Simulation summary

compound; case; theory; remark; result
β-Si3N4(0001) with 6.0 NH2 and 6.0 NH per nm²; etch step (*N)2(*NH)SiBr + HCl(g) → (*N)2SiBrCl···*NH2 (HCl adding across the Si-N back bond (to *NH)), 1.50 nm² cell; r2SCAN+rVV10; -; "position of the slab's highest filled level prior to reaction, with the vacuum level set to zero -4.57 eV; E_LUMO (slab, before reaction, vs. vacuum) -0.64 eV"
α-cristobalite SiO2(101) surface with 4.9 NH2 groups per nm²; "etch step (*O)SiF3 + HF(g) → *OH + SiF4(g) (HF breaking the last Si-O back bond; once the site has reacted with 2 HF), cell area 1.63 nm²"; r2SCAN+rVV10; the surface is metastable, as it has a lower form; "position of the slab's highest filled level prior to reaction, with the vacuum level set to zero -6.18 eV; E_LUMO (slab, before reaction, vs. vacuum) -0.70 eV; outward dipole moment of the cell at the TS relative to the unreacted surface -0.54 e Å"